First-principles data

Compound  Symmetry  Theory  Remark  Result  experiment
rock salt SrS  -  revPBE  -  maximum Gamma-point phonon wavenumber with the LO-TO correction 271 cm-1; LO(Γ) frequency 271 cm-1  zone-centre LO phonon 284 cm⁻¹ (NaCl type)
monoclinic Li3NiCoMnO6  C2  PBE  -  maximum Gamma-point phonon wavenumber with the LO-TO correction 610 cm-1  -
rock salt MgO  -  revPBE+D3  -  maximum Gamma-point phonon wavenumber with the LO-TO correction 713 cm-1; LO(Γ) frequency 713 cm-1  zone-centre LO phonon 718 cm⁻¹ (NaCl type)
Nb2CAs MAX phase  -  SCAN  the same as without the splitting, since it is a metal in SCAN  maximum Gamma-point phonon wavenumber with the LO-TO correction 605 cm-1  -
gahnite (ZnAl2O4)  -  HSE06+D3  -  maximum Gamma-point phonon wavenumber with the LO-TO correction 855 cm-1  -
Cr2O3  R-3c  PBE+D3  -  maximum Gamma-point phonon wavenumber with the LO-TO correction 661 cm-1  -
perovskite YTiO3  -  revPBE+D3  the same as without the splitting, since it is a metal in revPBE+D3  maximum Gamma-point phonon wavenumber with the LO-TO correction 536 cm-1  -
diamond (C)  -  optB86b-vdW  the same as without the splitting, since it has no polar mode  maximum Gamma-point phonon wavenumber with the LO-TO correction 1295 cm-1  zone-centre LO phonon 1332 cm⁻¹ (diamond)
NaI  Fm-3m  BLYP  -  maximum Gamma-point phonon wavenumber with the LO-TO correction 152 cm-1; LO(Γ) frequency 152 cm-1  zone-centre LO phonon 21.8 meV (300 K)
rock salt NbC  -  vdW-DF-cx  the same as without the splitting, since it is a metal in vdW-DF-cx  maximum Gamma-point phonon wavenumber with the LO-TO correction 539 cm-1  -
cubic SrF2  -  B3LYP  -  maximum Gamma-point phonon wavenumber with the LO-TO correction 376 cm-1; LO(Γ) frequency 376 cm-1  zone-centre LO phonon 389 cm⁻¹
GdFeO3  Pnma  r²SCAN+D3  with HSE06's ε∞  maximum Gamma-point phonon wavenumber with the LO-TO correction 673 cm-1  -
3C-SiC  F-43m  r2SCAN  -  maximum Gamma-point phonon wavenumber with the LO-TO correction 979 cm-1; LO(Γ) frequency 979 cm-1  zone-centre LO phonon 972 cm⁻¹ (cubic)
AlB2-type MgB2  P6/mmm  r²SCAN, harmonic  the same as without the splitting, since it is a metal in r²SCAN  maximum Gamma-point phonon wavenumber with the LO-TO correction 709 cm-1  -
Sn4As3  R-3m  MS2  the same as without the splitting, since it is a metal in MS2  maximum Gamma-point phonon wavenumber with the LO-TO correction 165 cm-1  -
rock salt PbSe  -  PBE0  -  maximum Gamma-point phonon wavenumber with the LO-TO correction 151 cm-1; LO(Γ) frequency 151 cm-1  zone-centre LO phonon 133 cm⁻¹ (NaCl type, 300 K)
ZnGa2O4 spinel  -  PBE+D3  -  maximum Gamma-point phonon wavenumber with the LO-TO correction 677 cm-1  -
tetragonal HoPO4  I41/amd  r2SCAN  -  maximum Gamma-point phonon wavenumber with the LO-TO correction 1185 cm-1  -
zinc blende ZnTe  -  PBE+D3  -  maximum Gamma-point phonon wavenumber with the LO-TO correction 205 cm-1; LO(Γ) frequency 205 cm-1  zone-centre LO phonon 206 cm⁻¹ (ZnS structure, infrared reflectivity oscillator fit)
monoclinic LiV3O8  P21/m  r²SCAN+rVV10  -  maximum Gamma-point phonon wavenumber with the LO-TO correction 1067 cm-1  -
rhombohedral Cs4PbBr6  -  revPBE  -  maximum Gamma-point phonon wavenumber with the LO-TO correction 112 cm-1  -
alpha-Mn3O4  -  HSE06  -  maximum Gamma-point phonon wavenumber with the LO-TO correction 724 cm-1  -
rock salt AgF  Fm-3m  r²SCAN-L  the same as without the splitting, since it is a metal in r²SCAN-L  maximum Gamma-point phonon wavenumber with the LO-TO correction 184 cm-1  zone-centre LO phonon 9.6 THz (NaCl structure)
cubic BaZrO3  -  LDA  -  maximum Gamma-point phonon wavenumber with the LO-TO correction 714 cm-1  -